- CaGe4O9 (C2): hybrid DFT (HSE06) HSE06 Fermi surface complexity factor for electrons 1, HSE06 conduction-band effective mass in the light-mass direction 0.34 m_0, HSE06 electron effective mass along the heaviest direction 0.39 m_0, smallest HSE06 direct gap between the first and second conduction bands near the band edge 2.99 eV, assured HSE06 conduction-band complexity factor 1, assured electron density-of-states effective mass (HSE06) 0.37 m_0